Simulation summary

a LaSi2P6(130) slab (Cmc21, No. 36) (terminated by P over P and 3 P, from the bulk band edges) was studied in r2SCAN meta-GGA, where its ionization energy equals 5.0 eV.